Calculated properties

## amorphous Ta2O5 surface with an OH density of 4.7 nm⁻², reaction O-H* + MoO2Cl2 → O-MoO2Cl* + HCl at a full inhibitor layer of bis(dimethylamino)dimethylsilane (bound by SiMe2(NMe2)2 + H* → SiC4H12N* + C2H7N; 3.1 per nm²), less one molecule per cell,, supercell area 1.27 nm², p_gas = 10 Pa
transition-state theory on optB88-vdW//r2SCAN+rVV10 results
remark: not checked against measurements; one patch of a glass that a learned potential made; the slab has a lower form; with estimated vibrations
Arrhenius activation energy of the reaction from the adsorbed state (400 °C): 0.29 eV
log10 of the rate constant of the reaction from the adsorbed state in s⁻¹ (400 °C): 9.6
log10 of the reverse rate constant in s⁻¹ (400 °C): 10.3
log10 of the reaction probability per collision (400 °C): -3.6

## Ru(0001) surface covered by a quarter monolayer of oxygen on hcp sites in a (2×2) pattern, reaction BuSH → SBu* + H* (by S-H scission, with the H going to the surface's O; BuSH = butanethiol), 1.01 nm² of surface per supercell
r2SCAN+rVV10 results
remark: this method missed its lab check on barriers
activation barrier (from the adsorbed state): 0.52 eV
transition-state energy (relative to the separated reactants): -1.38 eV

## AlN, K_{Al} center, q = -2
HSE06 (partly with r2SCAN force constants) + T-matrix results
remark: not checked against measurements; the defect's scattering is probably a little low; a weak resonance can come from the cell's size
resonant phonon-scattering frequency: 3.8 THz

## amorphous In-Ga-Zn oxide (In:Ga:Zn = 1:2:1), O atom (bonded to 2 In, 1 Ga and 1 Zn; 2.81 Å from the defect) at an O vacancy holding one H (charge +1; as H on metal; the missing O was bonded to 1 In, 1 Ga and 1 Zn; nearest metals Ga at 1.8 Å, In at 2.1 Å, Zn at 2.5 Å, Ga at 2.8 Å and Zn at 3.4 Å)
r2SCAN meta-GGA results
remark: such values missed their lab check; a learned potential made the glass
quadrupole coupling C_Q of ¹⁷O: -2.09 MHz
field-gradient asymmetry η: 0.19